Simulation summary

1. hydroxylated (101) face of α-cristobalite SiO₂ with 4.9 OH nm⁻² present as single silanols, band of the O-H stretch of weakly hydrogen-bonded OH bonded to Si (the lower in wavenumber of 2 such; one mode per cell) at the reacting site before the step O-HfI3* + NH3 → O-HfI2(NH2)* + HI (earlier: HfI4 binds at O-H and loses I as HI), 1.6 nm² supercell: DFT (PBEsol) mean length of the stretching bonds 0.986 Å